Computed values

ωB97M-V//ωB97X-D3(BJ) run on gaseous YCl2(NiPr2), name: dichloro(diisopropylamido)yttrium finished: contribution of nitrogen 2p atomic orbitals to the molecular orbital that loses an electron on vertical ionization = 70 %, contribution of hydrogen 1s atomic orbitals to the molecular orbital that loses an electron on vertical ionization = 10 %, contribution of carbon 2p atomic orbitals to the molecular orbital that loses an electron on vertical ionization = 8 %, contribution of yttrium 4d atomic orbitals to the molecular orbital that loses an electron on vertical ionization = 5 %, root-mean-square radius of the orbital emptied on vertical ionisation = 1.6 Å